First-principles data

crystal; space group; case; theory; remark; result
FeInNbRu; F-43m, no. 216; -; vdW-DF3-opt2; without LO-TO splitting; highest zone-center phonon 230 cm-1
BaFeO₆Se; P312, no. 149; -; mBEEF; -; magnetic moment 0.22 μB/atom
CaNO₂Ta; Imma, no. 74; -; r²SCAN; -; hole mass (harmonic mean over directions) 0.343 m_e
Y2MoO6; Aea2; on the lattice of Bi2MoO6; r²SCAN; doubtful; electron effective mass 4.68 m_e